AgVO₂(NO₃) (P2₁/m) by r²SCAN+U+rVV10 → atomic volume 12.5 Å³ per atom
BaTa₃GaN (P2₁) by r2SCAN → atomic volume 22.0 Å³ per atom
CoTcO₃ (R3c) by r2SCAN → atomic volume 10.5 Å³ per atom
Mn3Zn2Ge5 (Cmcm) by r2SCAN → atomic volume 17.4 Å³ per atom